crystal  case  theory  remark  result
Pt(111)/Pca2_1-Hf0.5Zr0.5O2(111)/Pt(111) junction in short circuit  6 cation planes thick, ordered alloy, fcc Pt strained to fit the film, abrupt single-domain model, polarization counted from cubic fluorite, with W in place of all the outermost cations and 1 O added for each outermost cation at its top interface, polarized toward the top interface  RPBE on r2SCAN+rVV10 geometries  the same calculation in HSE06 missed its lab check; an electrode reconstructed; the film became distorted at an interface  conduction-band offset from the electrode Fermi level (P away from the interface) 2.08 eV; electron Schottky barrier height with polarization pointing toward the interface 1.68 eV; hole injection barrier at the electrode from which the polarization points away 2.13 eV; Φp (P pointing toward the interface) 2.53 eV
tetragonal P4mm PbZr0.5Ti0.5O3(001) ferroelectric capacitor with Au(001) electrodes under short-circuit boundary conditions  16 cation planes thick, ending in (Zr,Ti)O2 below and PbO above, ordered alloy, fcc Au strained to fit the film, abrupt single-domain model  PBEsol on r2SCAN+rVV10 geometries  not checked against measurements  energy difference between polarization states (up minus down) -0.60 J m-2
bare Ta(110)  Zn atom (in C2H5Zn; bonded to C, and to 3 Ta of the surface) of reacted ZnEt2 (split into C2H5Zn (on Ta) and C2H5 (on Ta)), coverage 0.81 per nm²  RPBE ΔSCF on r2SCAN+rVV10 geometries  its lab check passed, but had no case like this; its calibration, in a metal, may not carry over; other products may be lower  binding energy of the Zn 2p3/2 photoemission line (zero at the Fermi level, calibrated using one measured line) 1021.14 eV
amorphous indium gallium zinc oxide with an atomic ratio of In:Ga:Zn = 2:1:2  O atom (bonded to 1 In, 1 Ga and 2 Zn; 3.36 Å from the defect) at an O vacancy holding one H (charge +1; as H on metal; the missing O was bonded to 2 In and 1 Zn; nearest metals In at 2.1 Å, Zn at 2.5 Å, Zn at 2.6 Å, In at 2.7 Å and Zn at 3.2 Å)  LAK on r2SCAN geometries  such values missed their lab check; a learned potential made the glass  nuclear quadrupole coupling constant C_Q of ¹⁷O 1.85 MHz
amorphous Ga-Zn oxide (Ga:Zn = 2:1)  O atom (bonded to 3 Ga; 3.14 Å from the defect) at an O vacancy (charge +2; the missing O was bonded to 2 Ga and 1 Zn; nearest metals Ga at 2.0 Å, Ga at 2.3 Å, Zn at 2.5 Å, Ga at 3.1 Å and Ga at 3.4 Å)  LAK on r2SCAN geometries  such values missed their lab check; a learned potential made the glass; includes a lasting rearrangement of the glass  nuclear quadrupole coupling constant C_Q of ¹⁷O 5.58 MHz
reaction Rh(C2H4)2(acac)* → Rh(CH3C(O)CHC(CH2)O)(C2H4)2* + H* on Rh(111) precovered with 6.4 CH3 per nm²  1.57 nm² cell, acac: acetylacetonate  harmonic transition-state theory on rev-vdW-DF2  this method missed its lab check on clean surfaces' barriers; the barrier may be too high, as the path starts above the reactants' lowest state; any barrier to entering the layer is left out; may be too fast, as any rise to the separated fragments isn't counted  log10 γ (reaction probability per gas-phase collision with the surface, no blocking by the layer, 300 °C) -7.6
amorphous In-Ga-Zn oxide (In:Ga:Zn = 4:2:3)  Ga atom (neighbours O at 1.82 and 1.97 Å; H at 1.68 Å; nearest metal Zn at 2.76 Å; 1.68 Å from the defect) with the most spin in its sphere at an O vacancy holding one H (charge 0; as H on metal; the missing O was bonded to 1 In, 1 Ga and 1 Zn; nearest metals Ga at 2.1 Å, Zn at 2.2 Å, In at 2.5 Å, Zn at 3.0 Å and Zn at 3.5 Å)  r2SCAN  not checked against measurements; a learned potential made the glass; it may ionize in a larger cell; this method's Ga and In couplings were 30 to 70% too small in two measured radicals; the isotropic part lacks core polarization; this form is never the stable one in HSE06  ⁶⁹Ga isotropic hyperfine coupling constant 2721 MHz; gallium-69 principal hyperfine value of least magnitude 2646 MHz; ⁶⁹Ga hyperfine tensor eigenvalue of second-largest magnitude 2649 MHz; largest-magnitude principal value of the ⁶⁹Ga hyperfine tensor 2869 MHz
bare Pt(111)  N atom (bonded to 3 Pt of the surface) of adsorbed atomic N, coverage 0.94 per nm²  r2SCAN+rVV10  -  d(N–Pt_surf) 1.93 Å; z coordinate relative to the highest non-hydrogen atom of the slab without adsorbate 1.0 Å